[r2SCAN+U] Cd2Mn3O8 in C2/m, no. 12, (31-1) facet: surface energy per unit area = 1.0 J/m2
[r2SCAN+rVV10] ScPt2Si in Cmcm, no. 63, (130) facet: surface energy per unit area = 1.9 J/m2
[r²SCAN] Zn2SnS4 in I-42m, no. 121, (101) facet: surface energy per unit area = 0.4 J/m2
[r²SCAN] chalcopyrite CuBSe2, (110) facet: surface energy per unit area = 0.3 J/m2
[r2SCAN+rVV10] AgMg2InSe4 in Cm, no. 8, (010) facet: surface energy per unit area = 0.5 J/m2
[r²SCAN] ordered GaAs0.75P0.25 in P-43m, no. 215, (110) facet: surface energy per unit area = 0.8 J/m2
[r2SCAN+rVV10] KNd(CO3)2 in Pc, no. 7, (101) facet: surface energy per unit area = 0.6 J/m2
[r²SCAN] CdSc2S4 in Fd-3m, (100) surface (remark: may be polar): surface energy per unit area = 0.8 J/m2
[r²SCAN] Ti8C4N in R-3m, (01-15) surface: surface energy per unit area = 2.5 J/m2
[r2SCAN+rVV10] Nb2O2(SO4)3 in Pna21, (001) surface: surface energy per unit area = 0.3 J/m2
[r2SCAN+rVV10] In5As3Se3 in Pmm2, (132) surface: surface energy per unit area = 0.6 J/m2
[r²SCAN] Ba3As2P in P-62m, no. 189, (10-10) facet: surface energy per unit area = 0.7 J/m2
[r²SCAN] Zr3ON in R-3, no. 148, (10-11) facet: surface energy per unit area = 1.9 J/m2
[r2SCAN+U] Cu2MgO4 in I41/amd, no. 141, (001) facet (remark: may be polar): surface energy per unit area = 1.0 J/m2
[r²SCAN] Ti3Ta2C4 in P-3m1, no. 164, (01-14) facet: surface energy per unit area = 2.3 J/m2
[r2SCAN+rVV10] stillwellite-type barium borophosphate, (11-20) facet: surface energy per unit area = 0.8 J/m2